1. rhombohedral LaC9 (R-3m), (001) facet: r2SCAN+D4 specific surface energy 0.19 J/m2
2. monoclinic MoV7Ni8Sr2Ba2O32 (C2): r2SCAN+U E_form -2.25 eV/atom